Computed values

scission of surface-bound COOH into surface-bound CO and OH on Ir(100)
functional: optB88-vdW//rev-vdW-DF2
remark: the same calculation in rev-vdW-DF2 missed its lab check
activation barrier from the adsorbed reactant: 0.50 eV

the reaction HCHO* → HCO* + H* on Ru(0001) precovered with 1.9 (MeCp) per nm², 1.59 nm² cell
functional: rev-vdW-DF2
remark: not checked against measurements; an adsorbed state may be short-lived
reaction energy (each species adsorbed separately): -0.51 eV

the reaction SiOC(CH3)(CHC(CH3)(O))* → acac* + Si* on Co/Si-terminated CoSi2(110), acac: acetylacetonate
functional: harmonic transition-state theory on rev-vdW-DF2
remark: this method missed its lab check on barriers
log10 of the forward rate constant in s⁻¹ (200 °C): 8.3
log10 of the forward rate constant in s⁻¹ (300 °C): 8.9
log10 of the forward rate constant in s⁻¹ (400 °C): 9.4
log10 of the backward rate constant in s⁻¹ (300 °C, per site at unit coverages): 7.6

HfZrO4 (HZO) (space group Cmmm), interstitial Co (Co(i))
functional: r2SCAN meta-GGA
remark: this charge state isn't settled
Bader charge of the Co atom (defect charge +2): 1.27 e

gaseous AlPhCl2, name: dichloro(phenyl)aluminium
functional: G0W0@ωB97X-D3(BJ)//ωB97X-D3(BJ)
remark: not checked against measurements
binding energy of occupied level 14 (counted from the highest, with levels of like energy grouped): 15.8 eV
binding energy of occupied level 15 (counted from the highest, with levels of like energy grouped): 17.5 eV
binding energy of occupied level 16 (counted from the highest, with levels of like energy grouped): 19.7 eV
binding energy of occupied level 17 (counted from the highest, with levels of like energy grouped): 23.7 eV
binding energy of occupied level 18 (counted from the highest, with levels of like energy grouped): 25.0 eV
binding energy of occupied level 19 (counted from the highest, with levels of like energy grouped): 26.6 eV

amorphous Al2O3 with 7.2 OH per nm², Ta atom (bonded to 5 N, and to O of the surface) of intact adsorbed Ta(NMe2)5, coverage 0.45 per nm²
functional: r2SCAN ΔSCF on r2SCAN+rVV10 geometries
remark: not checked against measurements; one small patch, and a learned potential made the glass; the surface is metastable, as it has a lower form; partly dissociated, with a bond stretched by over 18%; at best metastable, as a reacted form is lower; a bond of the surface opens; less sure for a transition metal in a compound
core-level Ta 4f7/2 binding-energy shift (relative to Ta bonded to 5 N in gaseous Ta(NMe2)5): 0.08 eV
initial-state part of the Ta 4f7/2 shift (relative to Ta bonded to 5 N in gaseous Ta(NMe2)5): 0.75 eV
final-state (screening) part of the Ta 4f7/2 shift (relative to Ta bonded to 5 N in gaseous Ta(NMe2)5): -0.67 eV

the aqueous conversion of [Ru(C10H12N2O8)(OH)]²⁻ (octahedral, doublet, ligand bound by 2 amine N and 3 carboxyl O) to [Ru(C10H12N2O8)(OH)(H2O)]²⁻ (octahedral, doublet, ligand bound by 2 amine N and 2 carboxyl O), balanced by liquid water; ligand, in any protonation state: ethylenediaminetetraacetate
functional: r2SCAN-D4/SMD//B3LYP-D4 with no outer waters
remark: not checked against measurements
standard Gibbs energy change at 25 °C: 14.4 kJ/mol

O vacancy near the interface of HfO2/SiO2 on the (110) surface of Si, 0.9 Å into the amorphous HfO2 from interface 2, the first interface of SiO2 with HfO2, total charge +1, reaction: H in the O vacancy → the vacancy + H on a nearby anion
functional: HISS + transition-state theory with a kT/h prefactor
remark: one path at one site in one model; not checked against measurements
log10 of the zero-point-corrected forward rate per second (at 125 °C): -29.3
log10 of the zero-point-corrected forward rate per second (at 400 °C): -11.8

hydroxylated monoclinic HfO2(-111), with 2.3 terminal OH and 2.3 bridging OH per nm², N atom (in C8H19N2OW; bonded to C and W) of the adsorbed product of the step O-W(NtBu)2(NMe2)* + H2O → O-W(NtBu)2(OH)* + HNMe2 (earlier: W(NtBu)2(NMe2)2 binds at O-H and loses NMe2 as HNMe2), coverage 0.76 per nm²
functional: r2SCAN+rVV10
remark: the product may have lower forms
bond length N-C: 1.43 Å
bond length N-W: 1.75 Å
height above the adsorbate-free surface's top heavy atom: 2.4 Å

zinc-blende SiGe, C–vacancy complex (C(Si)–v(Si)), alloy with long-range order, defect charge -1, defect symmetry Cs
functional: PBEsol at r2SCAN's lattice
remark: the ground state's spin is unsure; the cell may be too small
mean distance from C to 4 Ge neighbours (for the defect's C, 64-site cell, one k-point): 2.090 Å

perovskite SrZrO3 with 1 N and 1 F both substituting for O per 8 formula units, stress-free P1 cell, most stable ordering found, pseudocubic frame with a ≤ b ≤ c, single-domain state at 0 K, strain held fixed
functional: DFT-LDA
remark: the same calculation in r2SCAN+rVV10 missed its lab check; the cell is polar, so this may be a frozen ferroelectric's response
lowest principal static permittivity: 29.3
middle principal static permittivity: 31.7
highest principal static permittivity: 32.7

As vacancy near the HfO2/Ga-terminated GaAs(001) interface, d = 1.8 Å from interface 1 on the GaAs side, upper GaAs (001) face with cation termination contacting HfO2, 4×Ga coordination
functional: r2SCAN meta-GGA
remark: one site in one model; the same calculation in HSE06 missed its lab check
transition level above valence band of GaAs (+1/0): 0.61 eV
transition level above valence band of GaAs (0/-1): 0.68 eV

amorphous In-Ga-O with In:Ga = 2:1, O atom (bonded to 2 In and 1 Ga; 3.54 Å from the defect) at an O vacancy (charge 0; the missing O was bonded to 3 In and 1 Ga; nearest metals In at 2.0 Å, In at 2.1 Å, In at 2.1 Å, Ga at 2.3 Å and Ga at 4.0 Å)
functional: LAK on r2SCAN geometries
remark: such values missed their lab check; a learned potential made the glass; it may ionize in a larger cell
quadrupole coupling C_Q of ¹⁷O: 4.70 MHz

NbC (space group Fm-3m), Ni migration by the interstitial mechanism
functional: optB86b-vdW on r2SCAN geometries
remark: not checked against measurements
migration barrier (in all three dimensions): 2.48 eV
solution energy at the highest saddle (against bulk Ni): 6.34 eV

monoclinic zirconia (space group P2_1/c), Hf–N complex (Hf(Zr)–N(O)), charge 0, spin 1/2, on the O site with 3 Zr at a mean 2.09 Å, about C1 symmetry, nucleus: O with 3 Zr at 2.05 to 2.15 Å, 2.83 Å from the atom with the most spin
functional: DD-PBE0 on HSE06 geometries
remark: this charge is never the stable one; the sign means little, as η is near 1
quadrupole coupling eQVzz/h of ¹⁷O: -0.46 MHz

amorphous Ga-Zn-O with Ga:Zn = 5:1, Ga atom (neighbours O at 1.84, 1.84 and 1.87 Å; H at 1.60 Å; nearest metal Zn at 2.97 Å; 1.6 Å from the defect) at an O vacancy holding one H (charge +1; as H on metal; the missing O was bonded to 3 Ga; nearest metals Ga at 1.9 Å, Ga at 2.0 Å, Ga at 2.3 Å, Ga at 3.4 Å and Ga at 3.4 Å)
functional: HSE06 on r2SCAN geometries
remark: such values missed their lab check; a learned potential made the glass
quadrupole coupling C_Q of ⁷¹Ga: 23.2 MHz
field-gradient asymmetry η: 0.58

regular Si–Si bond near the relaxed Si0.25Ge0.75(001)/SiO2 interface, 0.7 Å into the Si0.25Ge0.75 from interface 2, at a site bonded to 2 Ge + 1 O + 1 Si
functional: r2SCAN meta-GGA
remark: one site in one model; shallow levels aren't counted
stable charge across the gap of Si0.25Ge0.75: 0.00 e

Ru at the Σ9 (114)[1-10] symmetric tilt grain boundary in fcc Rh, substituting on the most compressed Rh site, one solute atom per 1.23 nm²
functional: r2SCAN meta-GGA
remark: this method missed its lab check
segregation energy from a substitutional site in bulk Rh (negative if bound): 0.01 eV

HfC (space group Fm-3m), In migration by the vacancy mechanism, on C's site, paired with a vacancy of C
functional: optB86b-vdW on r2SCAN geometries
remark: not checked against measurements
solute-vacancy binding energy (positive if they attract): 0.09 eV

gaseous Mo(hfac)3, from the crystal with space group P-3, 6 formula units per primitive cell
functional: rev-vdW-DF2
dipole moment: 0.10 D
mean Mo-O bond length: 2.030 Å

initially clean GaAs(110) after adsorption of 13.3 H atoms per nm², lateral cell area of 1.35 nm²
functional: r2SCAN+rVV10
remark: a rebuilt layer, which a real surface needn't reach
number of broken back bonds in the cell: 3

reaction 31 Ni(EtCp)2(g) + 12 SiHCl3(g) + 167 H2(g) → Ni31Si12(s) + 217 C2H4(g) + 36 HCl(g)
functional: rev-vdW-DF2
remark: this method missed its lab check, putting depositions too far uphill
electronic reaction energy: 48.00 eV
reaction free energy with each gas at 1 bar (200 °C): 6.39 eV
reaction free energy with each gas at 1 bar (300 °C): -5.42 eV
reaction free energy with each gas at 1 bar (400 °C): -16.49 eV

zinc-blende indium phosphide, Be–Mg complex (Be(In)–Mg(In)), most stable configuration of each charge state
functional: r2SCAN meta-GGA
remark: the pair may not be bound
relaxation volume (charge -2, Fermi level at the valence band top): -27.6 Å³
relaxation volume (charge -2, Fermi level at the conduction band bottom): -55.0 Å³
slope of the formation energy with tensile biaxial strain in the (001) plane (charge -2, Fermi level at the valence band top, minimum over orientations): 100 meV/%
slope of the formation energy with tensile biaxial strain in the (001) plane (charge -2, Fermi level at the valence band top, maximum over orientations): 110 meV/%
slope of the formation energy with tensile strain under uniaxial stress along [110] (charge -2, Fermi level at the valence band top, minimum over orientations): 48 meV/%
slope of the formation energy with tensile strain under uniaxial stress along [110] (charge -2, Fermi level at the valence band top, maximum over orientations): 55 meV/%

alpha-quartz silica (space group P3_221), F–Zr complex (F(O)–Zr(Si)), charge 0, spin 1/2, about C1 symmetry, nucleus: O with 1 Si at 1.60 Å and 1 Zr at 1.93 Å, 1.93 Å from the atom with the most spin
functional: r2SCAN on HSE06 geometries
remark: this charge is never the stable one; in a test radical the isotropic part was over 25% off the all-electron value
isotropic ¹⁷O hyperfine coupling a: 2.97 MHz
axial ¹⁷O hyperfine coupling b (A∥ = a + 2b): -0.89 MHz